Simulation summary

Within PBEsol ΔSCF on r²SCAN+rVV10 geometries, a surface Ti atom (bonded to 3 O, and to 2 F of the adsorbate; 1.0 Å above the adsorbate-free surface's top heavy atom) beside reacted XeF2 (split into Xe (with no bond to the surface) and 2 × F (on Ti)) on TiN(111) slab capped by a complete O plane in place of the next N plane, with one O–H bond per three capping O atoms (θ = 1.08 nm⁻²) (remark: its lab check passed, but had no case like this; an idealized termination; other products may be lower) is found to have a titanium 2p3/2 core-electron binding energy shift (ΔCEBE) from the same level in the substrate of 1.56 eV.